Calculated properties

An O atom (bonded to 1 In, 1 Ga and 1 Zn; 3.96 Å from the defect) at interstitial H (charge +1; as a hydroxyl; nearest metals In at 2.5 Å, Ga at 2.6 Å, Ga at 2.7 Å, Zn at 2.7 Å and In at 3.0 Å) in non-crystalline InGaZnO₄ was studied in r²SCAN (remark: not checked against measurements; a learned potential made the glass; without the cell's charged background, about 0.2 eV higher per unit of positive charge; with the core hole its sign may differ), where its initial-state oxygen 1s core-electron binding energy minus its mean value in the film without defects equals -0.32 eV and its O 1s binding energy shift in the initial-state approximation, relative to the same atom without the defect equals 0.10 eV.